First-principles data

HSE06 gives Ta2NiRuSn2 in I-42d a computed smallest valence-to-conduction band separation at the same k-point of 0.97 eV, a computed band gap with SOC of 0.64 eV and a computed smallest direct gap including spin–orbit coupling (SOC) of 0.93 eV.

r2SCAN+U gives trigonal LiPbNpCl6 in No. 163 a Cl 3p electron count per atom (filled states) of 5.5 and a barycentre of the filled part of the Cl 3p band referenced to the valence band edge Ev of -3.22 eV.

r2SCAN+rVV10 gives monoclinic SnBS3 in No. 14 a Bader volume averaged over Sn sites of 25.7 Å3, a Bader volume averaged over B sites of 3.5 Å3 and a Bader volume averaged over S sites of 25.2 Å3.

r2SCAN predicts that Sc13Ga2 in P-1 has a cell volume per atom of 23.4 Å³/atom.

r2SCAN predicts that tetragonal V4Ru5Si in No. 123 has an imaginary dielectric function ε2 (interband only) at 3 eV of 31 and an imaginary dielectric function ε2 (interband only) at 5 eV of 12.

HSE06 gives Sr2CrPaS6 in P21/c a computed smallest valence-to-conduction band separation at the same k-point of 2.57 eV and a computed band gap with SOC of 2.39 eV.

r2SCAN+rVV10 gives triclinic C22H24N2O6S in No. 1 a C 2p electron count per atom (filled states) of 2.9, a barycentre of the filled part of the C 2p band referenced to the valence band edge Ev of -4.36 eV, a H 1s electron count per atom (filled states) of 0.7, a barycentre of the filled part of the H 1s band referenced to the valence band edge Ev of -5.01 eV, an O 2p electron count per atom (filled states) of 4.5 and a barycentre of the filled part of the O 2p band referenced to the valence band edge Ev of -3.36 eV.

r2SCAN gives orthorhombic Y2AlGe2 in No. 71 a lightness (L*) of 76, a CIELAB a* of 1, a CIELAB b* (+ yellow, − blue) of 1 and a chroma C* of 1.